DFT results

At the BEEF-vdW level, an O dopant on a N site in W2NCl8 [P-1] (1 in every 4 substituted) (remark: doubtful: it includes the strain energy of another functional's geometry) shows a substitution energy of -1.93 eV.
At the DFT (r2SCAN) level, Nb2Sn4S6Se5Cl [P3m1] (far configuration) (remark: doubtful: the average over energy may be far from the value at the Fermi level itself, and can even change the other way) shows a density of states within about 0.4 eV of the Fermi level of 0.151 states/eV per atom.
According to DFT (r2SCAN), the (111) surface of Ti3Te [Pm-3m] (14.1 Å slab) has a density of states within about 0.2 eV of the Fermi level of 1.141 states/eV per atom.
According to DFT (r2SCAN), CaLa2Ag5Au [Amm2] has a volume of 24.4 Å³ per atom.
According to BEEF-vdW, a neutral native N interstitial in Zr4TiN5 [I4/m] (30-atom supercell, referenced to the pure elements) (remark: doubtful: it includes the strain energy of another functional's geometry) has a formation energy of 2.80 eV.
At the DFT (LDA) level, F substituting for Cl (site 2 of 2) in Na2AgPbCl6 [R3] (1 in 24) (remark: doubtful: it includes the strain energy of another functional's geometry) shows a substitution energy of -1.24 eV.
At the hybrid DFT (HSE06) level, Ga substituting for Si in YRe4Si2 [P42/mnm] (1 in 8) shows a substitution energy of 1.26 eV.
At the DFT (PBEsol) level, MgTaIr2 [P4/mmm] shows a volume of 15.4 Å³ per atom.
According to vdW-DF2, a P dopant on a S site (2-fold site) in PdGeS2Se [C2/m] (1 in every 12 substituted) (remark: doubtful: it includes the strain energy of another functional's geometry) has a substitution energy of 1.41 eV.
According to DFT (r2SCAN), the (010) surface of Cd3O2Cl2 [P21/c] (10.1 Å slab) has a surface energy of 0.64 J/m².
At the DFT (PBEsol) level, Hf2Ti3Ge4 [P21/c] shows a bulk modulus of 148 GPa.
According to DFT (PBEsol), a neutral vacancy on the Tl sublattice (site 1 of 2) in Tl6SI4 [P4/mnc] (44-atom supercell) has a computed widest gap near the Fermi level of 1.597 eV and a computed gap between filled and empty levels of 0.000 eV. Measurements on undoped Tl6SI4 (P4/mnc) find a band gap of 2.04 eV (direct).
According to HISS, the (100) surface of Ga2BN2P [Imm2] (8.0 Å slab) has an electron affinity of 3.43 eV.
According to DFT (r2SCAN), the (001) surface of ZrTiC [C2/m] (10.8 Å film) has a work function of 3.22 eV.
According to hybrid DFT (HSE06), the (11-20) surface of MgBe2Zn2S5 [R3m] (7.3 Å slab) has a mean distance to the nearest neighbour of 2.177 Å, a distance between the film's outermost nuclei of 6.192 Å and a shortest distance between two atoms of 2.009 Å.
At the DFT (r2SCAN) level, an Al dopant on a Zn site in PtAu2Zn [P4mm] (25% Al doping) shows a lattice constant a of 2.878 Å, a lattice constant c of 7.698 Å, a mean distance from the doped site to its 12 nearest neighbours of 2.741 Å and a change in volume per atom of 0.220 %.